First-principles data

CaAg4P2 (No. 65) was studied in vdW-DF-C09, where its energy of formation equals -0.35 eV/atom.
Within MACE-MPA-0 (machine-learned potential), Si11C (No. 156) is found to have an energy of formation of 0.15 eV/atom.
W3Ru (Pm-3m) was studied in r2SCAN meta-GGA, where its energy of formation equals 0.30 eV/atom.
WV2 (No. 227) was studied in SevenNet-l3i5 (machine-learned potential), where its energy of formation equals 0.05 eV/atom.
LiCu3 (Pm-3m) was studied in DFT (PBEsol), where its energy of formation equals -0.01 eV/atom.
CsRbNa2TiTe4 (P2) was studied in DFT-LDA, where its energy of formation equals -0.89 eV/atom.
PtGaGe (No. 216) was studied in rSCAN, where its energy of formation equals -0.49 eV/atom.
Cd3PbS3Te (P3m1) was studied in optB88-vdW, where its energy of formation equals -0.58 eV/atom.
CsKZrF6 (No. 149) was studied in DFT (PBEsol), where its energy of formation equals -3.41 eV/atom.
Within OFR2, SrZnSi3 (No. 107) is found to have an energy of formation of -0.19 eV/atom.
Within PET-OMat-S (machine-learned potential), Cu3Au-type PtNi3 is found to have an energy of formation of -0.07 eV/atom.
Within PET-MAD-S 1.6 (machine-learned potential), BaAu3Si (No. 160) is found to have an energy of formation of -0.60 eV/atom.